First-principles data

At the PW91 level, a V_S^{×} center (next to 2 Mo and 1 Re) in a sheet of MoReS4 (36-atom simulation cell) shows a density of electronic states g(E) within roughly 0.4 eV on either side of the Fermi level of 0.346 states/eV per atom.

According to PBEsol, antiperovskite Sc3InN [No. 221] has a density of electronic states g(E) within roughly 0.4 eV on either side of the Fermi level of 0.441 states/eV per atom.

According to LDA, Sb substituting for Se (site 2 of 4) in 4Hc-TaSe2 [P63mc] (1 in 24) has a density of electronic states g(E) within roughly 0.4 eV on either side of the Fermi level of 0.670 states/eV per atom.

At the r²SCAN level, Ta6CN2 [P312] shows a density of electronic states g(E) within roughly 0.4 eV on either side of the Fermi level of 0.291 states/eV per atom.

According to r2SCAN+D3(BJ), a P_Te center (site 2 of 5) in ordered MoSe0.75Te1.25 [No. 6] (20% P substitution) has a density of electronic states g(E) within roughly 0.4 eV on either side of the Fermi level of 0.322 states/eV per atom.

At the PBE level, La6AlAs [No. 123] shows a density of electronic states g(E) within roughly 0.4 eV on either side of the Fermi level of 1.206 states/eV per atom.

At the PBE level, a Hf_Ti center (12-fold site) in Ti3Rh5 [No. 55] (16.7% Hf substitution) shows a density of electronic states g(E) within roughly 0.4 eV on either side of the Fermi level of 0.533 states/eV per atom.

According to LDA, ordered NbWS2.5Se1.5 [No. 6] (remark: doubtful: the average over energy may be far from the value at the Fermi level itself, and can even change the other way) has a density of electronic states g(E) within roughly 0.4 eV on either side of the Fermi level of 0.365 states/eV per atom.

According to r²SCAN, a Li_i^{×} center in CuAl2-type chromium diantimonide (24-atom simulation cell) has a density of electronic states g(E) within roughly 0.4 eV on either side of the Fermi level of 0.516 states/eV per atom, a spin polarization near E_F of 21.15 %, a total spin moment m_s of the cell of 17.36 μB and a highest spin moment of any atom of 3.102 μB.

At the r²SCAN level, Cu substituting for Co in FeCoB2 [I-4m2] (12.5% Cu) shows a density of electronic states g(E) within roughly 0.4 eV on either side of the Fermi level of 0.410 states/eV per atom, a spin polarization near E_F of -31.36 %, a total spin moment m_s of the cell of 12.55 μB and a highest spin moment of any atom of 1.832 μB.

According to PBE, PdNi3Ge2Si2 [No. 6] has a density of electronic states g(E) within roughly 0.4 eV on either side of the Fermi level of 0.316 states/eV per atom.

According to PBEsol, a Vac_W^{×} center in WVN2 [No. 194] (32-atom simulation cell) has a density of electronic states g(E) within roughly 0.4 eV on either side of the Fermi level of 0.255 states/eV per atom.

At the LDA level, HfTa2C3 [No. 164] shows a density of electronic states g(E) within roughly 0.4 eV on either side of the Fermi level of 0.281 states/eV per atom.

According to r²SCAN, Sn2PbSi5 [No. 8] has a density of electronic states g(E) within roughly 0.4 eV on either side of the Fermi level of 0.073 states/eV per atom.

At the r²SCAN level, hexagonal copper monosulfide shows a density of electronic states g(E) within roughly 0.4 eV on either side of the Fermi level of 0.325 states/eV per atom.

According to WC, a neutral Ta vacancy in NbTaTi2Si4 [Pmmm] (32-atom cell) has a density of electronic states g(E) within roughly 0.4 eV on either side of the Fermi level of 0.558 states/eV per atom.